crystal, symmetry, system, functional, remark, result
Al₆CuNiPt₂, "Cm, monoclinic", -, HISS, -, N(E) within ~0.4 eV of E_F 0.155 states/eV per atom
Cd₅MgTe₆, "R3, rhombohedral", "neutral missing cadmium atom (site 3 of 3), supercell of 24 atoms", HISS, "doubtful: the moment doesn't fit the electron count, so bands are partly filled on this k-mesh", calculated largest E_g near the Fermi energy 1.724 eV; calculated HOMO-LUMO energy gap ΔE_HL 0.000 eV; total spin magnetic moment of the cell 0.753 μB; largest on-site spin moment 0.245 μB
Co₄CrFe, "P1̄, triclinic", -, MEAM (force field), -, incompressibility 206 GPa
SrY2Te4, Cmcm, "(010) surface, 14.2 Å film", HSE06, -, electron affinity χ 5.06 eV
BaSrPd2P2, P-3m1, "S substituting for P, 1 in 8", HSE06, -, ΔE_sub -1.10 eV
In2GaAl3Sb6, Pmm2, "Sn substituting for Al (site 1 of 2), 1 in 6", r²SCAN, doubtful, ΔE_sub 1.09 eV
A15 GeMo₃, -, "nickel-on-germanium substitution, 12.5% Ni-doped", r2SCAN+SOC, -, N(E) within ~0.4 eV of E_F 0.490 states/eV per atom
MnFe2PdCo2, P2/m, -, r²SCAN, -, N(E) within ~0.4 eV of E_F 0.511 states/eV per atom; spin polarization around the Fermi energy -48.72 %; largest on-site spin moment 3.853 μB
Co₂Ni₂Pt, "I4/mmm, tetragonal", "(110) facet, 7.3-Å-thick slab", GGA-PBEsol, -, N(E) within ~0.2 eV of E_F 1.318 states/eV per atom; spin polarization around the Fermi energy -64.29 %; largest on-site spin moment 1.887 μB
hP16-tungsten triboride, -, "neutral tungsten self-interstitial, supercell size: 48 atoms, chemical potential limit: B-rich", r²SCAN, -, formation energy 2.78 eV
CdPbSn₂Te₄, "P2/m, monoclinic", "neutral missing tin atom (site 1 of 2), supercell of 32 atoms", r²SCAN, -, mean outward displacement of first-shell atoms from the defect site 0.098 Å; maximum change in position of a host atom 0.222 Å
O₄SiSn, "I4₁md, tetragonal", -, GGA-PBEsol, -, formation energy -2.17 eV atom⁻¹
Al₂O₆PbZr, "P3̄m1, trigonal", "(101̄0) facet, 9.0-Å-thick slab", HSEsol, -, E_vac − E_VBM 5.76 eV
Cu₁₃Pd₂, "P1̄, triclinic", "silver-on-palladium substitution, substituted fraction x = 1/4", HSE06, -, N(E) within ~0.4 eV of E_F 0.237 states/eV per atom
AlBa₄Ca₈Pb₃, "Cm, monoclinic", -, r²SCAN, -, N(E) within ~0.4 eV of E_F 0.641 states/eV per atom; energy relative to the composition-weighted average of BaCa₂Al and BaCa₂Pb in their Cmcm forms 0.385 meV/atom
FeCN2, P63/mmc, "(11-20) surface, 6.1 Å film", HSE06, not the ground state, magnetization M 1.00 μB per atom